Simulation summary

With revPBE, we obtain for YBaCuFeO5 in P4mm (+3% uniaxial strain along [001]) a magnetic moment per atom of 0.5 μB/atom.
With DFT (LDA), we obtain for CrMnTe2 in Pnnm (+1.5% biaxial strain in the (001) plane) a magnetic moment per atom of 0.0 μB/atom.